We ran r2SCAN+D3 on calcium hydroxide bromide (Ca(OH)Br) (space group P63mc, no. 186) and found that its volume is 17.0 Å³ per atom.